DFT results

According to harmonic transition-state theory on optB88-vdW//rev-vdW-DF2, the reaction Ni(iPr-amd)2* → Ni(iPr-amd)* + iPr-amd* on Al-terminated NiAl(100) (iPr-amd: N,N'-diisopropylacetamidinate) (remark: the same calculation in rev-vdW-DF2 missed its lab check on barriers; the path may rise further; only an estimate, as no saddle converged) has a log₁₀(k_−1/s⁻¹), reverse step, per site with θ = 1 for each reacting adsorbate, T = 300 °C of -40.0 and a log10 of the reactive sticking coefficient at 300 °C of 0.0. At the RPBE ΔSCF on r²SCAN+rVV10 geometries level, an O atom (bonded to Mo, and to 3 Mo of the surface) of intact adsorbed MoOCl4 on Mo(110)-(2×1)-O (θ = 1/2, 3-fold hollow sites) (adsorbate coverage of 0.89 per nm²) (remark: not checked against measurements; partly dissociated, with a bond stretched by over 18%; at best metastable, as a reacted form is lower) shows a ΔBE(O 1s) vs. O bonded to Mo in MoOCl4(g) (adsorbate-free surface work function Φ added) of -3.29 eV. At the HSE06 on r²SCAN+rVV10 geometries level, antipolar orthorhombic (Pbca) Hf0.5Zr0.5O2 co-doped with 6.25 cat.% Y and 6.25 cat.% Ta (Hf14Zr14Y2Ta2O64 SQS supercell, one configuration, matched to the polar phase's (001) plane at 0% biaxial strain, own lowest-energy orientation) (remark: not checked against measurements) shows a HOMO offset relative to the polar Pca2_1 film, with levels aligned at the anions of -0.12 eV and a conduction band edge relative to that of the polar Pca21 film, with levels aligned at the anions of -0.11 eV. At the LAK on r²SCAN geometries level, a Ga atom (bonded to 4 O; 3.80 Å from the defect) at an O vacancy with one H 2.3 Å away (charge +1; as H on metal; the missing O was bonded to 1 In, 1 Ga and 1 Zn; the metals nearest to the vacant site are In at 2.1 Å, Zn at 2.4 Å, Ga at 3.3 Å, In at 3.5 Å and Zn at 3.7 Å) in InGaZnO4 in a low-density amorphous state at 5.24 g/cm³ (remark: such values missed their lab check; a learned potential made the glass; includes a lasting rearrangement of the glass; the sign means little, as η is near 1) shows a quadrupole interaction constant C_Q of the ⁷¹Ga nucleus of -13.0 MHz.